Simulation summary

According to r2SCAN with spin–orbit coupling, ScZrFe2 [Fm-3m] has a magnetocrystalline anisotropy K of 0.40 MJ/m³ and a magnetocrystalline anisotropy energy of 0.082 meV per magnetic atom. At the r2SCAN with spin–orbit coupling level, tetragonal Rh6RuFe [P4/mmm, #123] shows a magnetocrystalline anisotropy K of 0.31 MJ/m³ and a magnetocrystalline anisotropy energy of 0.21 meV per magnetic atom. At the r2SCAN with spin–orbit coupling level, orthorhombic CrPbLiO4 [Imma, #74] shows a magnetocrystalline anisotropy K of 0.053 MJ/m³ and a magnetocrystalline anisotropy energy of 0.028 meV per magnetic atom. According to r2SCAN with spin–orbit coupling, tetragonal Rh2NiFe5 [I4/mmm, #139] has a magnetocrystalline anisotropy K of -0.88 MJ/m³ and a magnetocrystalline anisotropy energy of -0.092 meV per magnetic atom. At the r2SCAN with spin–orbit coupling level, VFe14Al [Cmmm] shows a magnetocrystalline anisotropy K of 0.30 MJ/m³, a magnetocrystalline anisotropy energy of 0.023 meV per magnetic atom, a magnetic anisotropy field HK of 0.36 T, a dimensionless magnetic hardness (κ) of 0.30 and an upper bound on (BH)_max of 487 kJ/m³. At the r2SCAN with spin–orbit coupling level, tetragonal Cu4Ni5 [I4/mmm, #139] shows a magnetocrystalline anisotropy K of -0.075 MJ/m³ and a magnetocrystalline anisotropy energy of -0.0092 meV per magnetic atom. At the r2SCAN with spin–orbit coupling level, tetragonal Mn2NbZr [I4/mmm, #139] shows a magnetocrystalline anisotropy K of -0.26 MJ/m³ and a magnetocrystalline anisotropy energy of -0.056 meV per magnetic atom. At the r2SCAN with spin–orbit coupling level, monoclinic Pt2Pd8V [C2/m, #12] shows a magnetocrystalline anisotropy K of 0.38 MJ/m³ and a magnetocrystalline anisotropy energy of 0.38 meV per magnetic atom.